Simulation summary

1. C2/m As2Te3(001) on P21/m V2O5(001): r2SCAN+rVV10 with HSE06 band edges valence band offset ΔEv (positive if lower in V2O5) 2.51 eV, conduction band offset ΔEc (positive if lower in V2O5) 0.346 eV
2. Bi (01-12)/single-layer MoSe2: r2SCAN+rVV10 with HSE06 band edges (remark: this method failed a lab check: a barrier's change between two contacts, against spectra) ΦBn 0.531 eV, ΦBp 1.27 eV
3. hexagonal Tc (0001)/monoclinic La2SiO5 (10-1), coincidence cell 3: r2SCAN+rVV10 shortest film–substrate distance 2.11 Å, dipole-induced potential shift at the interface 1.42 eV
4. Ni alloyed with Zr (T = 900 K): DFT-r2SCAN grain boundary segregation free energy -1.08 eV, segregation energy at the most favorable site -1.24 eV, volume change per solute atom 9.91 Å3
5. monoclinic NbAs2 (001)/cubic InP (110): r2SCAN+rVV10 with HSE06 band edges (remark: this method failed a lab check: a barrier's change between two metals on one substrate) ΦBn 0.649 eV, ΦBp 0.733 eV
6. R-3m KSmS2(10-14) on P63/mmc MoTe2(0001), fit 2: r2SCAN+rVV10 ideal work of separation (W_sep) 0.328 J/m2, shortest film–substrate distance 3.65 Å, dipole-induced potential shift at the interface -0.197 eV
7. cubic TiN (100)/orthorhombic RuP2 (101): r2SCAN+rVV10 shortest film–substrate distance 2.10 Å, dipole-induced potential shift at the interface -1.75 eV
8. PtGe–BAs (110) interface: DFT-r2SCAN interfacial energy γ 1.15 J/m2